Calculated properties

| formula | space group | system | theory | result |
|---|---|---|---|---|
| NbVAu2 intermetallic | P4/mmm, #123 | (110) plane strained biaxially by +1.5% | optPBE-vdW | near-Fermi-level density of states (DOS, window half-width ≈ 0.2 eV) 1.201 states/eV per atom; Fermi velocity averaged over the Fermi surface 3.219 10⁵ m/s |
| MgZn2Sn2Se5 (magnesium zinc tin selenide) | R3m, #160 | - | GGA-PBEsol | near-Fermi-level density of states (DOS, window half-width ≈ 0.2 eV) 0.108 states/eV per atom |
| Sc2VC2 (scandium vanadium carbide) | C2/c, #15 | - | N12 | near-Fermi-level density of states (DOS, window half-width ≈ 0.2 eV) 0.568 states/eV per atom |
| LaTiAu2Zn | I-4m2 | - | r2SCAN+rVV10 | near-Fermi-level density of states (DOS, window half-width ≈ 0.2 eV) 0.918 states/eV per atom |